Calculated properties

Q: What does MACE-MPA-0 (machine-learned potential) give for Hf3NbO8 (Pmm2)?
A: The lowest zone-center optical phonon frequency (negative if imaginary) is 58.35 1/cm.